Simulation summary

| formula | space group | theory | theoretical excess of the least direct gap over the band gap in TASK [eV] |
|---|---|---|---|
| CaAl₂C₂ | P-3m1 | TASK | 1.15 |
| MgBeSe₂ | P3m1 | TASK | 0.30 |
| ternary skutterudite Ge3Ir2S3 | R-3 | TASK | 0.13 |
| ordered Sn₀.₅Si₀.₅As | R3m | TASK | 0.36 |
| Mg3As2 | P42/nmc | TASK | 0.00 |
| Ag₄SO₄ | I-42m | TASK | 0.02 |
| Be₅SiAs₂Se₄ | P-4m2 | TASK | 0.00 |
| BaTeO3 | R3m | TASK | 0.00 |
| Sr2AgSc2Ge2VO12 | C2/c | TASK | 0.04 |
| As₂Se₃ | R-3m | TASK | 0.04 |
| Mg₃TaON₃ | R3m | TASK | 0.02 |
| ordered Hg₀.₅Zn₀.₅I₂ | I-4 | TASK | 0.00 |
| Ga2SeS | P63mc | TASK | 0.29 |
| InGa2Se4 | Cc | TASK | 0.04 |
| InAlS₃ | P6₁ | TASK | 0.13 |
| AgGa₂AsS₂ | P-4m2 | TASK | 0.00 |
| GaGeSiP | R3m | TASK | 0.55 |
| Cd₃Ga₂Si₂P₄S₄ | P-4 | TASK | 0.00 |
| Li₂AlNbO₄ | P6₃/mmc | TASK | 0.00 |
| ordered In₀.₅Al₀.₅P | P-4m2 | TASK | 0.00 |
| BaO | P6₃/mmc | TASK | 0.00 |
| ZnSb₂O₄ | C2/m | TASK | 0.00 |
| ZnGa₂GeN₄ | I-42m | TASK | 0.00 |
| SiBCP | P3m1 | TASK | 1.84 |
| Zn₂SiO₄-II | - | TASK | 0.11 |
| K₂Ge₂O₃ | I2₁3 | TASK | 0.04 |
| chalcopyrite CdSiSb₂ | - | TASK | 0.00 |
| InSn₂SbO₈ | Immm | TASK | 0.00 |
| SiP | P6₃/mmc | TASK | 1.40 |
| wurtzite BAs | P63mc | TASK | 1.08 |
| KInOS | I2₁2₁2₁ | TASK | 0.00 |
| ordered Mg₀.₂₅Zn₀.₇₅O | P-43m | TASK | 0.00 |